Compound; System; Theory; Remark; Result
reaction Ru(C2H5)Cp(CO)2* → Ru(cyclo[CCHCHCHCH])(C2H5)(CO)2* + H* on Ru(0001) precovered with 3.1 C2H5 per nm²; A = 1.59 nm²; harmonic transition-state theory on r²SCAN+rVV10//rev-vdW-DF2; "the same calculation in rev-vdW-DF2 missed its lab check on clean surfaces' barriers; may be too fast, as any rise to the separated fragments isn't counted"; "log10 of the forward rate constant in s⁻¹ (200 °C) 8.5; log10 of the forward rate constant in s⁻¹ (300 °C) 9.3; log10 of the forward rate constant in s⁻¹ (400 °C) 9.8; log10 of the reaction probability per collision from the gas (300 °C, if the layer doesn't block it) 0.0"
reaction SiClOC(CH3)(CHC(CH3)(O))* → SiOC(CH3)(CHC(CH3)(O))* + Cl* on Ni/Si-terminated NiSi(010) (axes b < a < c); -; harmonic transition-state theory on rev-vdW-DF2; this method missed its lab check on barriers; "log10 of the forward rate constant in s⁻¹ (200 °C) 5.3; log10 of the forward rate constant in s⁻¹ (300 °C) 6.7; log10 of the forward rate constant in s⁻¹ (400 °C) 7.7; log10 of the backward rate constant in s⁻¹ (300 °C, per site at unit coverages) 8.3"